Simulation summary

The Si(N) defect in gamma-Li3BN2 (1 out of 8) was studied in PBEsol, where its unit-cell parameter a equals 6.637 Å, its c-axis length equals 11.33 Å, its average nearest-neighbor distance at the doped site equals 1.873 Å and its ΔV/V (per-atom volumes) equals 13.40 %. A neutral N vacancy in BN (I-4m2) (under -2% of biaxial strain in the (001) plane, 32-atom cell, N-rich) was studied in PBE, where its defect formation enthalpy ΔHf equals 7.2 eV.